First-principles data

* monoclinic intermetallic WMo (Cm, No. 8): r2SCAN meta-GGA interband part of Im ε(ω) at a photon energy of 0.5 eV 21, interband part of Im ε(ω) at a photon energy of 0.75 eV 24, interband part of Im ε(ω) at a photon energy of 1 eV 21, interband part of Im ε(ω) at a photon energy of 1.25 eV 18, interband part of Im ε(ω) at a photon energy of 1.5 eV 20, interband part of Im ε(ω) at a photon energy of 2 eV 28
* monoclinic Cd<sub>2</sub>Sn<sub>2</sub>SbP<sub>3</sub> (C2, No. 5): HSE06 hybrid DFT calculated direct band gap 0.81 eV, calculated E<sub>g</sub> (with SOC) 0.74 eV, calculated minimum vertical band gap in the presence of SOC 0.74 eV
* Lu2Hf2O7 (C2/m): r2SCAN meta-GGA bulk-to-shear modulus ratio 4.03, P-wave velocity V<sub>P</sub> 4.47 km s⁻¹, v<sub>t</sub> 1.93 km s⁻¹, mean sound velocity v<sub>m</sub> 2.18 km s⁻¹, T<sub>D</sub> 260 K, κ<sub>min</sub> 0.74 W/(m K)
* Y3Au2Zn3 (Cmcm): r2SCAN meta-GGA yttrium 4d density of states at the Fermi energy per eV per yttrium atom 1.21, gold 5d density of states at the Fermi energy per eV per gold atom 0.065, zinc 3d density of states at the Fermi energy per eV per zinc atom 0.011